Computed values

Crystal  Symmetry  System  Method  Volume [Å³ per atom]
SrZn2GaSi  I4mm  -  PET-OMat-S (machine-learned potential)  20.0
ZrVInC  P-3m1  -  PET-OMAD-S (machine-learned potential)  15.4
Mg2Zn3O5  I-4m2  -  r2SCAN  11.8
Cd3Hg2Se5  R3m  (10-10)-plane biaxial strain: +1%  PET-OMat-S (machine-learned potential)  30.6